Relaxed structures from a DFT study of Si on Ga's site near the interface of amorphous Al2O3 on amorphous InGaZnO4

They can include metastable forms and reference structures, such as a clean host or a free molecule. Learned potentials proposed many of the starting structures, and made any amorphous part.

A periodic cell (Al52Ga19In20O158SiZn20, charge +1), relaxed in HSE06:
270
Lattice="11 0 0 0 11 0 0 0 25.6374" pbc="T T T"
Si 8.343 3.8 0.118
O 7.559 9.336 0.239
O 0.27 9.846 0.229
In 2.613 3.896 0.506
Zn 3.552 0.475 0.72
O 5.699 7.144 0.667
O 8.906 5.247 0.907
Zn 6.537 10.751 0.875
Ga 5.681 5.263 1.12
In 10.941 6.056 1.072
In 3.577 7.478 1.105
O 1.384 7.622 1.088
In 9.412 9.013 1.079
O 5.762 3.198 1.163
O 3.825 5.36 1.323
O 8.917 2.85 1.381
O 2.985 2.157 1.64
Zn 10.89 2.826 1.573
O 3.304 9.691 1.595
O 0.224 0.916 1.674
Zn 1.44 9.527 1.829
O 5.366 0.299 2.22
O 0.796 4.412 2.179
Ga 5.751 2.057 2.543
O 9.666 7.393 2.478
O 8.782 10.392 2.605
Zn 8.41 5.699 2.79
O 6.383 5.539 2.882
Ga 10.348 0.217 3.107
O 4.339 7.672 3.123
Ga 2.841 1.958 3.448
Zn 8.766 2.807 3.388
O 0.386 9.637 3.474
In 4.256 9.841 3.514
O 7.156 1.84 3.686
O 1.119 6.658 3.695
O 4.595 2.619 3.895
Ga 10.749 7.851 3.925
Zn 4.986 4.662 4.024
Ga 1.296 4.802 3.954
O 2.847 0.282 4.14
O 9.173 4.507 4.157
O 10.016 1.513 4.327
Zn 2.927 7.049 4.322
In 6.087 7.368 4.299
O 6.131 9.447 4.326
O 1.632 2.939 4.363
In 7.597 10.9 4.438
O 3.177 5.109 4.568
Zn 1.57 10.056 5.023
O 7.925 6.96 5.088
O 3.012 8.783 5.17
Ga 5.651 2.344 5.539
O 6.171 4.125 5.515
Zn 0.039 2.707 5.61
O 10.682 8.041 5.713
O 0.747 4.788 5.837
In 8.224 5.015 5.903
O 8.904 10.157 5.87
O 6.634 0.917 6.068
O 5.084 6.783 6.093
In 2.695 3.932 6.322
O 4.07 2.23 6.557
Zn 0.296 6.447 6.683
In 8.742 8.207 6.69
O 0.962 10.63 6.786
In 3.952 8.241 6.967
Zn 2.729 0.817 7.085
O 9.704 2.443 7.13
In 9.927 0.339 7.222
O 1.427 2.439 7.162
Zn 5.604 5.322 7.367
O 9.42 6.237 7.353
O 4.224 10.322 7.363
O 1.822 7.536 7.598
O 7.434 4.427 7.752
O 7.023 8.786 7.823
In 6.383 10.811 7.802
O 3.927 4.435 7.932
Ga 0.915 9.127 7.885
In 8.019 2.563 8.534
Ga 4.319 2.678 8.511
O 10.18 8.915 8.478
O 8.333 0.363 8.586
O 6.007 1.904 8.65
In 0.209 3.03 8.764
Zn 8.535 5.535 8.982
O 3.278 1.123 9.075
O 4.223 8.262 9.077
O 10.855 0.977 9.333
O 5.903 6.042 9.273
Ga 3.873 10.153 9.255
O 1.976 9.681 9.358
O 9.436 3.836 9.623
Zn 2.257 7.508 9.586
In 6.309 8.084 9.641
O 5.627 10.405 9.935
Zn 1.59 0.485 9.987
O 1.587 3.918 10.007
Ga 9.975 7.977 10.106
O 8.315 7.091 10.204
O 4.448 3.398 10.352
Ga 4.689 5.253 10.378
O 0.455 6.96 10.418
In 9.306 0.252 10.566
Zn 5.976 1.407 10.568
O 7.909 1.808 10.721
O 3.19 6.362 10.797
Ga 2.788 3.03 11.16
O 9.729 9.382 11.334
O 2.057 1.415 11.575
In 1.175 5.362 11.631
In 9.141 3.134 11.695
O 3.433 9.318 11.809
O 5.409 5.891 12.033
Zn 7.503 6.4 11.985
Ga 4.234 7.481 11.989
O 5.943 8.409 11.989
O 5.194 1.223 12.286
O 10.951 3.701 12.309
Zn 5.083 10.306 12.27
O 10.071 1.034 12.505
O 2.787 4.208 12.545
O 8.101 4.687 12.491
Ga 0.88 1.263 12.946
Ga 9.819 8.945 13.153
O 8.324 7.791 13.283
Ga 2.316 9.111 13.283
Zn 4.327 4.853 13.443
O 0.563 8.297 13.438
O 3.257 7.357 13.517
Ga 5.959 2.029 13.698
O 0.567 5.646 13.665
O 7.817 2.221 13.79
Ga 6.704 8.466 13.813
O 1.548 10.772 13.803
O 5.874 3.832 14.039
Al 0.062 4.02 14.107
Al 7.734 4.1 14.108
O 6.291 10.22 14.064
O 0.823 2.409 14.339
O 9.544 10.006 14.631
Al 0.659 7.017 14.678
In 9.309 1.11 14.79
O 9.425 3.843 14.875
O 7.462 5.609 15.089
O 3.122 9.266 15.074
O 5.735 7.63 15.242
O 4.127 5.716 15.347
Al 3.646 7.537 15.323
O 5.341 1.468 15.386
Al 1.954 10.495 15.532
O 10.231 7.3 15.661
Al 6.204 10.95 15.67
O 3.074 3.407 15.784
Al 5.819 5.736 15.846
O 1.989 6.794 15.768
O 0.692 4.267 16.009
Al 8.661 6.544 16.049
Al 1.405 2.523 16.061
Al 2.465 5.058 16.076
O 7.835 0.365 16.228
Al 9.858 9.041 16.153
O 2.259 1.008 16.283
O 8.184 8.288 16.348
O 0.539 9.716 16.314
Al 4.615 2.797 16.384
O 10.517 1.895 16.505
Al 9.81 3.598 16.676
O 5.746 4.143 16.783
O 5.559 9.779 16.802
Al 6.521 8.243 16.941
O 8.959 5.196 17.205
O 8.079 2.87 17.273
O 3.976 7.701 17.295
O 6.654 6.42 17.389
Al 7.281 4.396 17.62
O 2.802 10.229 17.745
Al 7.905 1.203 17.776
O 4.318 1.985 17.907
O 2.517 5.214 17.854
Al 4.231 9.339 17.868
O 1.56 2.596 18.034
Al 1.069 9.644 18.005
Al 2.679 1.091 18.12
Al 2.738 6.893 18.305
O 10.173 9.152 18.383
O 10.365 3.564 18.481
O 1.392 8.001 18.491
Al 10.901 1.807 18.602
O 6.498 0.577 18.658
Al 1.173 4.306 18.674
O 6.729 8.527 18.726
O 0.878 0.214 18.811
O 9.326 0.852 18.752
O 0.174 5.798 18.935
Al 9.48 5.111 19.156
Al 7.228 6.825 19.153
Al 10.721 7.516 19.159
O 7.49 4.827 19.328
O 8.979 6.907 19.267
Al 5.144 1.576 19.448
Al 9.514 10.319 19.595
O 4.582 9.402 19.666
Al 6.405 10.017 19.798
O 3.4 0.959 19.881
O 3.478 6.746 19.918
O 0.459 1.909 20.402
O 6.013 2.896 20.41
O 1.865 4.21 20.383
O 6.001 6.453 20.406
O 8.036 10.153 20.479
Al 0.986 0.208 20.694
Al 4.855 7.801 20.746
Al 6.226 4.694 20.814
O 5.65 0.44 20.915
O 9.793 4.787 20.873
O 0.129 7.665 20.882
O 2.134 9.804 20.86
Al 3.791 10.561 20.932
Al 2.944 5.475 21.032
O 10.471 10.36 21.035
Al 1.204 2.986 21.509
O 6.186 8.868 21.495
Al 10.974 6.005 21.584
Al 6.62 1.812 21.747
O 4.382 4.614 21.671
Al 1.699 8.211 21.743
O 1.73 6.269 22.045
O 3.614 8.149 22.03
Al 7.648 9.609 22.107
O 8.311 2.322 22.278
O 7.294 4.804 22.312
Al 9.093 4.147 22.41
O 1.003 0.467 22.518
O 2.622 2.514 22.567
O 0.065 3.662 22.644
O 3.886 10.969 22.743
Al 10.633 10.217 22.831
Al 4.134 3.374 22.916
O 9.095 9.058 22.948
O 9.882 6.039 22.963
O 7.135 0.107 23.1
O 5.592 2.365 23.092
Al 2.458 0.861 23.321
O 0.791 8.84 23.257
Al 6.699 5.695 23.721
O 5.173 6.463 23.686
Al 9.335 7.467 23.737
Al 4.181 7.87 23.652
Al 5.392 10.831 23.686
Al 8.447 1.342 23.778
O 9.94 0.431 24.147
O 7.661 7.123 24.175
O 5.389 9.125 24.234
Al 0.089 3.853 24.354
O 9.293 3.883 24.374
O 4.114 3.473 24.683
O 2.855 7.99 24.763
O 2.146 0.491 24.975
O 7.56 2.234 25.046
Al 5.735 2.598 25.03
Al 1.067 8.349 24.995
Al 6.544 8.095 25.133
O 5.277 0.766 25.2
O 6.841 4.615 25.195
O 1.071 5.035 25.179
O 10.287 7.622 25.218
O 0.513 2.48 25.323
Al 0.402 0.672 25.479

A periodic cell (Al52Ga19In20O158SiZn20, net moment 1 μB), relaxed in HSE06:
270
Lattice="11 0 0 0 11 0 0 0 25.6374" pbc="T T T"
O 7.6 9.392 0.187
Si 8.489 4.248 0.275
O 0.292 9.869 0.256
In 2.638 3.903 0.495
Zn 3.459 0.489 0.678
O 5.721 7.141 0.652
Zn 6.962 0.124 0.783
O 9.003 5.594 1.032
In 9.427 9.037 1.039
O 5.673 3.163 1.102
Ga 5.674 5.254 1.136
In 3.62 7.514 1.076
O 1.446 7.702 1.104
In 0.069 6.157 1.201
O 3.824 5.382 1.307
O 8.877 3.112 1.377
O 2.938 2.156 1.638
Zn 10.891 2.878 1.559
O 3.317 9.758 1.586
O 0.13 0.974 1.671
Zn 1.45 9.586 1.864
O 0.823 4.435 2.204
O 5.721 0.25 2.311
O 8.725 10.548 2.426
Ga 5.791 2.083 2.525
O 9.687 7.565 2.551
O 6.4 5.512 2.869
Zn 8.443 5.945 3.032
Ga 10.285 0.25 3.113
O 4.308 7.684 3.085
Zn 8.81 2.932 3.431
Ga 2.833 2.02 3.458
O 0.389 9.739 3.499
In 4.256 9.869 3.476
O 7.226 1.985 3.646
O 1.067 6.708 3.649
O 4.606 2.643 3.864
Zn 4.998 4.667 4.016
Ga 1.318 4.859 3.976
Ga 10.769 7.979 3.989
O 2.877 0.332 4.105
In 7.357 10.9 4.137
O 9.311 4.575 4.214
Zn 2.885 7.094 4.273
In 5.999 7.33 4.333
O 10.053 1.502 4.427
O 1.632 3.003 4.386
O 6.006 9.386 4.442
O 3.197 5.165 4.56
O 7.904 6.882 4.975
O 2.946 8.813 5.123
Zn 1.603 10.188 5.06
Ga 5.621 2.402 5.544
O 6.188 4.163 5.516
O 8.771 10.077 5.462
Zn 0.101 2.973 5.677
O 10.641 8.122 5.772
O 6.553 0.902 5.901
O 0.831 4.939 5.877
In 8.27 4.963 5.964
O 5.032 6.825 6.141
In 2.753 4.067 6.402
In 9.739 0.578 6.473
O 4.07 2.327 6.59
In 8.646 8.237 6.563
O 0.813 10.766 6.745
Zn 0.271 6.551 6.774
In 3.848 8.304 6.946
O 9.665 2.655 6.997
Zn 2.673 0.951 7.144
O 1.443 2.577 7.211
O 4.141 10.404 7.301
Zn 5.636 5.413 7.413
O 9.374 6.314 7.364
O 1.716 7.709 7.644
In 6.346 10.839 7.654
O 7.409 4.458 7.796
O 7.043 8.833 7.784
Ga 0.803 9.328 7.944
O 3.986 4.504 8.012
O 8.415 0.443 8.137
In 8.066 2.578 8.516
O 6.056 1.899 8.638
Ga 4.387 2.729 8.575
O 10.124 9.085 8.701
In 0.222 3.067 8.841
Zn 8.533 5.545 9.021
O 4.191 8.338 9.038
O 3.309 1.189 9.113
Ga 3.874 10.234 9.197
O 5.925 6.131 9.3
O 1.968 9.795 9.368
O 10.93 1.145 9.592
O 9.416 3.822 9.648
Zn 2.255 7.612 9.607
In 6.301 8.166 9.638
O 5.684 10.398 9.801
O 1.655 3.941 10.039
In 9.347 10.925 9.982
Zn 1.642 0.544 10.135
Ga 9.987 7.935 10.209
O 8.328 7.079 10.254
O 4.507 3.45 10.39
Ga 4.707 5.307 10.38
O 0.493 6.957 10.448
Zn 6.129 1.251 10.551
O 8.077 1.52 10.59
O 3.227 6.433 10.785
Ga 2.852 3.056 11.2
O 9.744 9.401 11.37
In 1.186 5.353 11.642
O 2.173 1.445 11.711
In 9.197 2.857 11.729
O 3.4 9.348 11.857
Zn 7.555 6.279 11.982
Ga 4.24 7.518 11.997
O 5.909 8.484 11.984
O 5.45 5.931 12.051
O 5.255 1.219 12.247
O 10.947 3.701 12.285
O 8.122 4.522 12.424
Zn 5.015 10.328 12.399
O 2.824 4.271 12.552
O 10.122 1.101 12.818
Ga 0.945 1.291 13.051
Ga 9.801 8.96 13.172
O 8.322 7.749 13.268
Ga 2.297 9.101 13.329
Zn 4.354 4.905 13.442
O 3.272 7.346 13.532
O 0.554 8.289 13.472
Ga 5.937 2.042 13.697
O 0.579 5.629 13.693
O 7.782 2.185 13.806
Ga 6.702 8.437 13.777
O 1.573 10.767 13.877
O 5.873 3.846 14.054
Al 0.067 3.999 14.068
Al 7.764 4.048 14.079
O 6.267 10.185 14.085
O 1.007 2.529 14.362
Al 0.662 7 14.702
O 9.511 9.94 14.685
In 9.31 1.067 14.801
O 9.456 3.799 14.869
O 7.497 5.564 15.071
O 3.142 9.239 15.111
O 5.754 7.591 15.233
Al 3.664 7.509 15.334
O 5.319 1.445 15.379
O 4.135 5.697 15.374
Al 1.982 10.47 15.594
O 10.243 7.257 15.699
Al 6.197 10.932 15.673
Al 5.842 5.671 15.818
O 1.999 6.778 15.79
O 3.091 3.407 15.857
Al 1.432 2.529 16.099
O 0.685 4.268 16.125
Al 2.465 5.047 16.113
Al 8.667 6.506 16.057
O 7.822 0.346 16.234
Al 9.862 8.994 16.183
O 2.278 1.002 16.315
O 0.547 9.681 16.336
Al 4.622 2.766 16.407
O 8.19 8.238 16.382
O 10.555 1.873 16.509
Al 9.857 3.586 16.673
O 5.767 4.095 16.784
O 5.564 9.749 16.805
Al 6.514 8.195 16.926
O 8.969 5.163 17.216
O 8.101 2.836 17.276
O 3.986 7.671 17.311
O 6.66 6.365 17.378
Al 7.299 4.356 17.617
O 2.798 10.196 17.743
Al 7.904 1.176 17.779
O 4.336 1.951 17.933
O 2.519 5.197 17.893
Al 4.234 9.311 17.861
Al 1.067 9.609 18.022
Al 2.684 1.071 18.139
O 1.569 2.569 18.073
Al 2.74 6.874 18.315
O 10.165 9.113 18.388
O 10.36 3.532 18.504
O 1.383 7.966 18.51
Al 10.9 1.778 18.596
O 6.504 0.538 18.667
O 9.327 0.815 18.746
Al 1.159 4.279 18.677
O 6.705 8.472 18.72
O 0.877 0.183 18.814
O 0.161 5.766 18.987
Al 7.214 6.774 19.145
Al 9.467 5.065 19.177
Al 10.706 7.484 19.173
O 7.49 4.773 19.334
O 8.965 6.867 19.291
Al 5.154 1.532 19.469
Al 9.503 10.286 19.591
O 4.567 9.362 19.66
Al 6.394 9.964 19.788
O 3.387 0.926 19.891
O 3.469 6.709 19.927
O 0.429 1.876 20.407
O 1.824 4.174 20.409
O 5.991 6.389 20.399
O 6.038 2.831 20.453
O 8.026 10.104 20.469
Al 0.98 0.179 20.683
Al 4.846 7.746 20.729
Al 6.226 4.64 20.832
O 5.626 0.381 20.91
O 9.767 4.744 20.903
O 0.114 7.648 20.896
O 2.123 9.763 20.85
Al 3.78 10.518 20.926
Al 2.927 5.428 21.029
O 10.463 10.329 21.025
Al 1.156 2.948 21.533
O 6.185 8.79 21.461
O 4.371 4.556 21.644
Al 10.956 5.983 21.576
Al 1.701 8.178 21.745
Al 6.608 1.724 21.795
O 1.716 6.235 22.045
O 3.617 8.096 22.029
Al 7.632 9.53 22.086
O 8.281 2.27 22.404
Al 9.076 4.101 22.444
O 7.29 4.767 22.351
O 0.99 0.453 22.494
O 2.603 2.498 22.571
O 0.001 3.596 22.689
O 3.853 10.917 22.73
Al 10.635 10.189 22.815
Al 4.131 3.344 22.916
O 9.097 9.023 22.928
O 7.071 0.014 23.046
O 9.893 6.019 22.982
O 5.587 2.326 23.121
Al 2.442 0.839 23.305
O 0.81 8.84 23.252
Al 4.194 7.774 23.641
O 5.133 6.329 23.681
Al 5.33 10.736 23.712
Al 8.38 1.172 23.829
Al 6.708 5.683 23.752
Al 9.351 7.453 23.754
O 9.934 0.361 24.148
O 7.657 7.126 24.18
O 5.391 9.031 24.198
Al 0.068 3.889 24.386
O 9.259 3.97 24.484
O 4.104 3.441 24.675
O 2.865 7.966 24.745
O 2.067 0.504 24.947
Al 5.663 2.412 25.047
Al 1.088 8.381 24.994
O 5.054 0.681 25.178
O 7.395 1.668 25.184
O 1.065 5.048 25.224
O 10.339 7.64 25.21
Al 6.584 8.141 25.175
O 0.452 2.491 25.324
O 6.964 4.682 25.307
Al 0.347 0.686 25.474

A periodic cell (Al52Ga20In20O158Zn20), relaxed in r2SCAN:
270
Lattice="11 0 0 0 11 0 0 0 25.6374" pbc="T T T"
O 7.617 9.383 0.113
O 0.322 9.886 0.213
In 2.712 4.029 0.496
O 5.818 7.15 0.594
Zn 3.456 0.641 0.678
Zn 6.587 10.784 0.84
In 3.708 7.57 1.026
Ga 5.809 5.244 1.054
O 1.506 7.738 1.103
In 9.433 9.025 1.078
O 5.736 3.153 1.179
O 3.94 5.447 1.278
In 0.169 6.154 1.399
O 9.185 5.169 1.456
O 3.376 9.864 1.519
O 9.13 3.697 1.627
O 2.874 2.245 1.671
Zn 0.358 2.766 1.724
O 0.287 0.869 1.78
Zn 1.504 9.672 1.85
O 1.089 4.416 2.228
O 5.713 0.231 2.45
O 8.804 10.47 2.474
Ga 5.939 2.08 2.578
O 9.695 7.496 2.563
O 6.463 5.528 2.847
O 4.349 7.733 3.051
Ga 10.338 0.188 3.202
Zn 8.457 5.91 3.226
O 7.524 1.873 3.421
Ga 2.923 2.047 3.51
O 0.452 9.671 3.515
In 4.263 9.872 3.513
O 1.083 6.673 3.606
Zn 8.988 2.936 3.703
O 4.716 2.634 3.89
Zn 5.087 4.681 3.994
Ga 1.428 4.848 4.039
Ga 10.784 7.946 4.021
O 2.898 0.349 4.132
Zn 2.926 7.102 4.226
In 7.409 10.852 4.165
O 1.696 3 4.448
O 9.506 4.585 4.379
In 6.038 7.319 4.362
O 10.191 1.469 4.506
O 6.013 9.377 4.546
O 3.288 5.184 4.571
O 7.952 6.847 5.043
O 2.962 8.8 5.117
Zn 1.628 10.189 5.078
O 6.295 4.151 5.494
O 8.843 10.072 5.491
Ga 5.619 2.445 5.637
Zn 0.164 3.013 5.741
O 10.688 8.093 5.805
O 6.599 0.952 5.858
O 0.923 4.979 5.928
In 8.363 4.928 6.091
O 5.05 6.799 6.169
In 9.791 0.603 6.524
In 2.81 4.148 6.495
O 4.064 2.369 6.636
In 8.698 8.25 6.644
O 0.862 10.785 6.762
Zn 0.301 6.542 6.851
O 9.644 2.743 6.994
In 3.871 8.303 6.957
Zn 2.654 0.961 7.157
O 1.467 2.611 7.256
O 4.137 10.424 7.317
Zn 5.686 5.471 7.461
O 9.422 6.304 7.47
In 6.328 10.848 7.622
O 1.754 7.7 7.651
O 7.025 8.843 7.793
O 7.376 4.468 7.879
Ga 0.812 9.312 7.923
O 8.398 0.455 8.125
O 4.049 4.54 8.13
In 8.05 2.577 8.541
O 6.033 1.878 8.616
Ga 4.375 2.72 8.629
O 10.099 9.057 8.624
In 0.216 3.109 8.867
O 3.285 1.191 9.138
Zn 8.502 5.546 9.103
O 4.184 8.343 9.072
Ga 3.854 10.239 9.231
O 5.946 6.16 9.342
O 1.937 9.788 9.377
O 10.884 1.153 9.549
Zn 2.256 7.622 9.615
O 9.405 3.837 9.688
In 6.311 8.207 9.677
O 5.656 10.419 9.857
O 1.713 3.914 10.046
In 9.297 10.928 9.984
Zn 1.587 0.546 10.108
Ga 9.99 7.916 10.151
Ga 4.68 5.286 10.33
O 8.315 7.104 10.279
O 0.491 6.935 10.402
O 4.54 3.412 10.452
Zn 6.077 1.283 10.562
O 8.018 1.532 10.586
O 3.192 6.393 10.781
Ga 2.869 3.003 11.245
O 9.767 9.389 11.313
In 1.195 5.33 11.613
O 2.151 1.391 11.708
In 9.171 2.857 11.714
O 3.376 9.343 11.816
O 5.423 5.923 12.042
Zn 7.509 6.277 11.969
Ga 4.219 7.504 11.969
O 5.887 8.484 11.982
O 5.163 1.23 12.247
O 10.962 3.638 12.262
Zn 5.005 10.326 12.333
O 8.098 4.529 12.412
O 2.79 4.213 12.606
O 10.06 1.067 12.765
Ga 0.885 1.264 13.012
Ga 9.774 8.951 13.1
O 8.3 7.736 13.257
Ga 2.27 9.112 13.29
Zn 4.334 4.907 13.409
O 0.527 8.282 13.413
O 3.239 7.346 13.501
O 0.529 5.606 13.641
Ga 5.87 2.042 13.69
O 7.721 2.17 13.778
Ga 6.678 8.436 13.759
O 1.49 10.74 13.871
Al 0.047 3.969 14.045
O 5.833 3.849 14.062
Al 7.724 4.032 14.055
O 6.245 10.188 14.064
O 0.935 2.463 14.362
Al 0.629 6.988 14.626
O 9.46 9.949 14.599
In 9.274 1.086 14.772
O 9.418 3.75 14.833
O 7.462 5.541 15.058
O 3.086 9.236 15.102
O 5.723 7.581 15.217
Al 3.62 7.504 15.302
O 5.284 1.439 15.386
O 4.087 5.687 15.355
O 10.207 7.248 15.618
Al 1.895 10.437 15.591
O 1.95 6.778 15.73
Al 6.173 10.928 15.653
Al 5.797 5.644 15.787
O 3.039 3.392 15.855
O 0.632 4.26 16.05
Al 8.648 6.491 16.01
Al 1.393 2.504 16.088
Al 2.403 5.044 16.057
Al 9.804 8.982 16.05
O 7.805 0.327 16.232
O 2.216 0.964 16.316
O 8.167 8.23 16.35
Al 4.567 2.746 16.415
O 0.442 9.674 16.362
O 10.524 1.883 16.546
Al 9.832 3.605 16.647
O 5.715 4.081 16.794
O 5.528 9.746 16.787
Al 6.486 8.19 16.897
O 8.08 2.837 17.239
O 8.964 5.172 17.183
O 3.941 7.669 17.264
O 6.636 6.35 17.36
Al 7.281 4.359 17.575
Al 7.862 1.183 17.769
O 2.39 5.237 17.836
Al 4.176 9.314 17.816
O 2.696 10.133 17.753
O 4.248 1.897 17.922
Al 2.595 1.016 18.144
O 1.531 2.568 18.055
Al 0.956 9.575 18.067
Al 2.711 6.885 18.284
O 10.349 3.585 18.515
O 1.281 7.88 18.485
O 10.145 9.115 18.54
Al 10.857 1.8 18.572
O 6.458 0.533 18.663
Al 1.187 4.252 18.727
O 6.744 8.475 18.687
O 0.821 0.212 18.811
O 9.276 0.867 18.775
Al 7.208 6.771 19.102
O 7.469 4.705 19.311
Al 9.41 4.992 19.312
O 8.963 6.79 19.283
Al 10.657 7.48 19.287
Al 5.047 1.464 19.451
O 0.195 5.673 19.464
O 4.56 9.345 19.599
Al 9.462 10.34 19.629
Al 6.371 9.949 19.754
O 3.317 0.836 19.91
O 3.531 6.723 19.85
O 2.127 4.103 20.268
O 5.976 6.367 20.322
O 0.449 1.96 20.428
O 5.926 2.783 20.401
O 7.978 10.157 20.485
Al 0.955 0.237 20.691
Al 6.115 4.61 20.733
Al 4.862 7.75 20.671
O 2.006 9.753 20.796
O 5.55 0.311 20.916
Al 3.027 5.451 20.968
O 0.027 7.675 20.986
Al 3.71 10.38 20.985
O 9.567 4.695 21.075
O 10.409 10.437 21.058
Al 1.397 2.992 21.436
O 6.213 8.726 21.406
Al 0.103 5.843 21.478
Al 6.496 1.654 21.709
O 4.415 4.567 21.657
Al 1.629 8.202 21.725
O 1.873 6.368 21.906
O 3.651 8.358 21.921
Al 7.616 9.481 22.067
O 8.202 2.111 22.227
Al 8.667 3.864 22.301
O 7.094 4.692 22.259
O 1.002 0.444 22.514
O 2.737 2.409 22.462
O 0.627 4.129 22.469
Al 10.641 10.17 22.804
O 3.816 10.91 22.831
Al 4.168 3.316 22.9
O 9.083 8.993 22.906
O 5.604 2.263 23.121
O 10.387 6.224 23.114
O 7.042 10.953 23.062
Al 2.422 0.885 23.336
O 0.802 8.85 23.28
O 5.136 6.549 23.487
Al 4.177 7.962 23.551
Al 8.362 1.024 23.681
Al 6.586 5.663 23.67
Al 9.409 7.476 23.77
Al 5.325 10.849 23.764
Al 10.979 4.754 23.935
O 9.299 4.065 23.968
O 9.896 0.279 24.082
O 7.707 7.024 24.101
O 5.405 9.127 24.218
O 4.061 3.418 24.649
O 2.874 8.029 24.698
O 1.98 0.855 25.005
Al 5.802 2.725 25.049
O 6.544 4.524 25.014
Al 6.622 8.106 25.05
Al 1.09 8.377 25.017
O 7.656 1.907 25.058
O 5.246 0.789 25.281
O 1.002 5.038 25.302
O 10.292 7.619 25.311
Al 0.238 0.683 25.498
O 10.707 2.403 25.494
Ga 8.991 3.105 25.51
